First-principles data

Formula & Symmetry & Method & Remark & ΔE$_{mix}$ vs. P63/m Bi$_2$Si$_3$S$_9$ and P63/m Sb$_2$Si$_3$S$_9$ [meV/atom] \\
\hline
BiS$_9$SbSi$_3$ & P6$_3$ & HSE06 hybrid DFT & doubtful: the cell and its end members may not have kept one structure & 1.564 \\